{"compound": "CuTlSbBr6", "space_group": "C2, #5", "method": "r2SCAN+rVV10", "net spin moment [μ_B/atom]": 0.00}